Simulation summary

| Compound | Case | Functional | Remark | Result |
|---|---|---|---|---|
| added magnesium atom in amorphous SiOₓ at x = 1.5 | charge state q = 0, lowest-energy site per supercell, averaged over supercells | r2SCAN meta-GGA | the glass is a bond-switching model | total spin moment of the cell 0 μB |
| interstitial H near the a-SiO2/a-InGaZnO4 interface | on the a-SiO2 side, 0.6 Å from interface 2, bonds: 1 O at charge +1, 1 In and 1 Zn at charge -1 | HSE06 hybrid DFT | one site in one model | net spin magnetic moment in charge state +1 0.00 μB; distance from the H atom to its nearest bonded neighbor, O, in the +1 charge state 0.971 Å; partial charge of the hydrogen atom from intrinsic atomic orbitals, charge state +1 0.42 e |